Calculated properties

compound & case & functional & remark & bond length Si-O [Å] & bond length Si-C [Å] & shortest bond length Si-O (to the surface) [Å] & longest bond length Si-O (to the surface) [Å] & height above the adsorbate-free surface's top heavy atom [Å] \\
\hline
amorphous SiO$_2$ with a surface OH density of 4.1 nm⁻² & Si atom (in C7H8OSi; bonded to O and C, and to 2 O of the surface) of the adsorbed product of the step O-H* + O-SiPh(OMe)2* → (O)2SiPh(OMe)* + MeOH (earlier: SiPh(OMe)3 binds at O-H and loses OMe as MeOH), at a coverage of 0.69/nm² & r2SCAN+rVV10 & one small patch, and a learned potential made the glass; the surface is metastable, as it has a lower form; the product may have lower forms & 1.63 & 1.84 & 1.63 & 1.66 & 0.5 \\